DFT results

crystal  symmetry  method  ΔE$_{f}$ [eV atom⁻¹]  observed
cubic scandium tungstate  P2$_{1}$3  r2SCAN meta-GGA  -2.79  Sc2W3O12 (Pbcn): formation enthalpy = -4657 kJ/mol
trigonal Sc$_{3}$Ti$_{3}$C$_{4}$  P$\bar{3}$m1  r2SCAN meta-GGA  -0.75  -
orthorhombic ordered In$_{0.5}$Ga$_{0.5}$Ta$_{2}$Te$_{2}$  Pbam  r2SCAN meta-GGA  -0.38  -
monoclinic BiInS$_{2}$  P2$_{1}$/m  r2SCAN+rVV10  -0.56  -
triclinic Ba$_{12}$Sr$_{4}$Ca$_{7}$Mo$_{8}$O$_{45}$(BO$_{3}$)  P1  HSE06 hybrid DFT  -2.68  -
monoclinic Cu$_{16}$Zn$_{8}$RuSi$_{7}$Te$_{16}$S$_{16}$  P2  r2SCANh  -0.44  -
tetragonal Ba$_{2}$ThTe$_{4}$  I$\bar{4}$2d  r2SCAN+rVV10  -1.81  -
Zr11N12  P-3m1  r2SCAN meta-GGA  -1.85  -
rhombohedral VPt$_{4}$Ag$_{3}$  R$\bar{3}$m  r2SCAN meta-GGA  -0.17  -
hexagonal Zn$_{3}$BN$_{3}$  P6$_{3}$/mmc  r2SCAN meta-GGA  -0.34  -
tetragonal TaNb$_{38}$O$_{40}$  P4  r2SCAN meta-GGA  -2.21  -
orthorhombic Mg$_{2}$ZnTe$_{3}$  Pnnm  r2SCAN+rVV10  -0.83  -
MgNb2O4  Pbcn  GGA-PBEsol  -2.61  -
PbAs2O6  P-31m  r2SCAN meta-GGA  -1.39  -
monoclinic scandium(II) fluoride  P2$_{1}$/c  r2SCAN meta-GGA  -3.54  -
PdHf2Te4  P-3m1  r2SCAN+rVV10  -0.80  -
monoclinic Zr$_{4}$TiN  C2/c  r2SCAN meta-GGA  -0.68  -
rhombohedral La$_{2}$InSbN$_{2}$  R3m  HSE06 hybrid DFT  -0.98  -
rhombohedral Y$_{3}$NiPd  R$\bar{3}$  r2SCAN meta-GGA  -0.50  -
cubic Rb$_{3}$AsSe$_{3}$  P2$_{1}$3  r2SCAN+rVV10  -1.07  -
rhombohedral Bi$_{12}$In$_{19}$RhO$_{48}$  R$\bar{3}$  r2SCANh  -1.50  -
rhombohedral Hf$_{2}$In$_{2}$C  R$\bar{3}$m  r2SCAN meta-GGA  -0.62  -
SrNdGaO4  Pnma  r2SCAN meta-GGA  -2.95  -
trigonal GdCu$_{18}$In$_{9}$Ga$_{8}$O$_{36}$  P3m1  r2SCAN meta-GGA  -1.43  -